Simulation summary

An Ag_Zr center in ordered PbZr0.5Ti0.5O3 in R3m, No. 160 was studied in HSE06 hybrid DFT, where its distance from the Ag atom to its nearest neighbour, O (charge +3) equals 1.97 Å, its displacement of the Ag atom from the lattice site (charge +3) equals 0.32 Å, its distance from the Ag atom to its nearest neighbour, O (charge -1) equals 1.96 Å, its displacement of the Ag atom from the lattice site (charge -1) equals 0.19 Å, its distance from the Ag atom to its nearest neighbour, O (charge -2) equals 2.10 Å and its displacement of the Ag atom from the lattice site (charge -2) equals 0.11 Å.